Simulation summary

Calculations on La₄CoPt in No. 15 with r²SCAN yield a resistivity times mean free path along worst axis of 42.0 ×10⁻¹⁶ Ω m².

With r²SCAN, we obtain for Sr₂MgAg₄Al₃ in No. 115 a resistivity times mean free path along worst axis of 17.9 ×10⁻¹⁶ Ω m².

Calculations on Ni14SiP in P4/mmm with r²SCAN yield a resistivity times mean free path along worst axis of 11.1 ×10⁻¹⁶ Ω m² and a spin polarisation of current of 38 %.

Calculations on Ba₂MgIn₃Sn₄ in No. 115 with r²SCAN yield a resistivity times mean free path along worst axis of 248 ×10⁻¹⁶ Ω m².

Calculations on Ag₂Sn₂Bi in No. 127 with r²SCAN yield a resistivity times mean free path along worst axis of 13.8 ×10⁻¹⁶ Ω m².

With r²SCAN, we obtain for V₅Ru₂ in No. 12 a resistivity times mean free path along worst axis of 10.6 ×10⁻¹⁶ Ω m².

Calculations on Sc₄ZrNi in No. 123 with r²SCAN yield a resistivity times mean free path along worst axis of 15.7 ×10⁻¹⁶ Ω m².

With r²SCAN, we obtain for InGaSn₃ in No. 11 a resistivity times mean free path along worst axis of 17.2 ×10⁻¹⁶ Ω m².